rev-vdW-DF2//r²SCAN+rVV10 run on amorphous SiO2 with 4.1 OH per nm², HfI4 adsorbed on a full inhibitor layer of butylphosphonic acid (bound by BuPO3H2 + OH* → PC4H10O3* + H2O; 3.4 per nm²), less one molecule per cell,, 1.45 nm² cell (remark: not checked against measurements; one patch of a glass that a learned potential made; the slab has a lower form) finished: molecular adsorption energy (negative if bound) = -1.81 eV
ωB97M-V//r²SCAN+rVV10 run on amorphous Al2O3 surface bearing 7.2 OH groups per nm², tetrakis(dimethylamido)hafnium adsorbed on a full inhibitor layer of bis(dimethylamino)dimethylsilane (bound by SiMe2(NMe2)2 + H* → SiC4H12N* + C2H7N; 1.8 per nm²), less one molecule per cell,, 1.11 nm² cell (remark: not checked against measurements; crowded by its periodic images; one patch of a glass that a learned potential made; the slab has a lower form) finished: molecular adsorption energy (negative if bound) = -1.60 eV
optB88-vdW//r²SCAN+rVV10 run on β-Si3N4(0001) with 6.0 OH and 6.0 NH per nm², Mo(C6H6)2 adsorbed, 1.50 nm² cell (remark: not checked against measurements; a structure isn't fully relaxed; the slab has a lower form) finished: molecular adsorption energy (negative if bound) = -0.80 eV
rev-vdW-DF2//r²SCAN+rVV10 run on bare (0001) face of ruthenium, RuO4 adsorbed on a full inhibitor layer of HCOOH (bound by HCOOH → CHO2* + ½ H2; 7.6 per nm²), less one molecule per cell,, 1.57 nm² cell (remark: not checked against measurements; the inhibitors move aside, over an unknown barrier) finished: molecular adsorption energy (negative if bound) = -2.12 eV
rev-vdW-DF2//r²SCAN+rVV10 run on bare (110) face of tungsten, Mo(CO)6 adsorbed on a full inhibitor layer of pyridine (bound by pyridine → C5H4N* + ½ H2; 4.7 per nm²), less one molecule per cell,, 1.48 nm² cell (remark: not checked against measurements) finished: molecular adsorption energy (negative if bound) = -0.72 eV
HSE06-D3(BJ)//r²SCAN+rVV10 run on amorphous HfO2 surface bearing 6.7 OH groups per nm², HfI4 adsorbed on a full inhibitor layer of ethanol (bound by EtOH + OH* → C2H5O* + H2O; 5.9 per nm²), less one molecule per cell,, 1.19 nm² cell (remark: not checked against measurements; one patch of a glass that a learned potential made) finished: molecular adsorption energy (negative if bound) = -1.18 eV
rev-vdW-DF2//r²SCAN+rVV10 run on bare Mo(110), MoO2Cl2 adsorbed on a full inhibitor layer of butylamine (bound by BuNH2 → C4H10N* + ½ H2; 5.9 per nm²), less one molecule per cell,, 1.54 nm² cell (remark: not checked against measurements; it binds more strongly between the inhibitors; the adsorbed precursor is ionized, so this holds only at about one per cell) finished: molecular adsorption energy (negative if bound) = -0.82 eV